First-principles data

At the DFT-r2SCAN level, Rb2Sn2O3 (space group I213) shows a calculated least direct gap of 1.77 eV.
At the r2SCAN+rVV10, harmonic level, AgInS2 (space group P3m1) (element: Ag) shows a lowest optical phonon at Γ (negative if imaginary) by r2SCAN of 50 cm⁻¹, a highest phonon at Γ without the LO shift by r2SCAN of 344 cm⁻¹, a lowest phonon among the waves that double the cell (negative if imaginary) by r2SCAN of 12 cm⁻¹, a most imaginary phonon (negative, or 0 if there is none) by r2SCAN of 0 cm⁻¹, a top of the phonon spectrum by r2SCAN of 354 cm⁻¹ and a mean phonon frequency by r2SCAN of 163 cm⁻¹.
At the DFT-HSE06 level, alumotantite (aluminum tantalate) shows a net magnetic moment of 0.00 μB per atom.
According to HSEsol, ordered Cd0.5Zn0.5P2 (space group #20) (remark: without LO-TO splitting) has a highest zone-center phonon frequency of 492 cm⁻¹.